Computed values

At the DFT-r2SCAN level, hexagonal MnSn (P6/mmm) shows a magnetic moment per atom of 0.0 μ_B/atom. According to DFT-r2SCAN, orthorhombic RaGe (Cmcm) has a magnetic moment per atom of 0.0 μ_B/atom.